## Si(100)-(2×1), with one OH and one H on each dimer, and every OH on the same side of the row, band of the scissor of CH2 bonded to C and N (mixed with the antisymmetric deformation of CH3 bonded to C; antisymmetric deformation of CH3 bonded to N; 2 modes per cell) at the reacting site after the step O-H* + Hf(NEtMe)4 → O-Hf(NEtMe)3* + HNEtMe, 1.2 nm² cell
DFT-PBEsol results
remark: not checked against measurements; the product may have lower forms; rough, from few k-points
integrated IR absorption intensity per cell, summed over both in-plane polarisations: 7.1 km/mol

## α-quartz SiO2(10-10) with 7.6 vicinal silanols per nm², band of the O-H stretch of weakly hydrogen-bonded OH bonded to Si (5 modes per cell), 1.3 nm² cell
rev-vdW-DF2 results
remark: not checked against measurements
infrared intensity per cell for polarization perpendicular to the surface: 39 km/mol